Calculated properties

ordered ZnS<sub>0.5</sub>Se<sub>0.25</sub>Te<sub>0.25</sub> in I-42m by DFT-PBEsol (remark: doubtful) -> ε<sub>s</sub> 10.3
WAlYO<sub>6</sub> in P312 by DFT (r2SCAN) -> ε<sub>s</sub> 22.6
In<sub>2</sub>Si<sub>2</sub>O<sub>7</sub> (indium pyrosilicate) in P2<sub>1</sub>/c by DFT (r2SCAN) -> ε<sub>s</sub> 8.8
CsAt in Pm-3m by DFT (r2SCAN) -> ε<sub>s</sub> 7.3
ordered Ba0.5Sr0.5SO3 in R-3, constrained to the BaSrSe2O6 lattice by DFT (r2SCAN) -> ε<sub>s</sub> 15.8
AcSeBr in P4/nmm by DFT (r2SCAN) -> ε<sub>s</sub> 12.8
GaCuNa<sub>2</sub>F<sub>6</sub> in C2/m by DFT (r2SCAN) -> ε<sub>s</sub> 5.0
ordered Sc<sub>0.5</sub>In<sub>0.25</sub>Al<sub>0.25</sub>N in Pm by DFT-PBEsol -> ε<sub>s</sub> 13.0
BiAlZn<sub>2</sub>O<sub>6</sub> in R3 by DFT-PBEsol (remark: doubtful) -> ε<sub>s</sub> 18.5
CuLiNaPS<sub>4</sub> in I-4, (001) biaxial strain, ε = -1.6% by r2SCAN+D3(BJ) -> ε<sub>s</sub> 7.7
LaAcNa<sub>2</sub>Se<sub>4</sub> in P2/m by DFT-PBEsol -> ε<sub>s</sub> 14.6
LiLaCaS<sub>3</sub> in C2/m, in the CaYLiS<sub>3</sub> lattice by DFT (r2SCAN) -> ε<sub>s</sub> 19.5
InK<sub>2</sub>CsCl<sub>6</sub> in R-3 by DFT-PBEsol -> ε<sub>s</sub> 5.7
ordered Mg<sub>0.5</sub>Cd<sub>0.5</sub>SiS<sub>3</sub> in R3 by DFT (r2SCAN) -> ε<sub>s</sub> 15.8
CsRbSbF5 in Amm2, -1.6% biaxial strain in the (100) plane by DFT-PBEsol -> ε<sub>s</sub> 8.3
LiNbO3-type zinc tin trioxide, +1.5% uniaxial strain parallel to [0001] by DFT (r2SCAN) -> ε<sub>s</sub> 16.0
Sr2Li2MgO2Se2 in I4/mmm by DFT-PBEsol -> ε<sub>s</sub> 12.8
ordered KCd<sub>0.5</sub>Zn<sub>0.5</sub>F<sub>3</sub> in Fm-3m by DFT-PBEsol -> ε<sub>s</sub> 17.7
ZrSrSi<sub>2</sub>O<sub>7</sub> in C2, (001) biaxial strain, ε = -1% by DFT-PBEsol -> ε<sub>s</sub> 11.9
Li<sub>3</sub>TaO<sub>4</sub> (trilithium tantalate) in C2/m by r2SCAN+D3(BJ)-ATM -> ε<sub>s</sub> 32.4
ordered Sr<sub>0.8</sub>Ba<sub>0.2</sub>S in I4/mmm by DFT-PBEsol -> ε<sub>s</sub> 12.6
tetragonal SrTiO3 in I4/mcm by PBEsol+U+D3(BJ)-ATM -> ε<sub>s</sub> 86.6 [measured: static permittivity 20000 (tetragonal perovskite, 4 K, low-temperature saturation value, quantum paraelectric)]
PbCaBa<sub>2</sub>Te<sub>4</sub> in P2/m by DFT-PBEsol -> ε<sub>s</sub> 17.7
CsAuTe3 in C2/c by DFT (r2SCAN) (remark: doubtful) -> ε<sub>s</sub> 10.9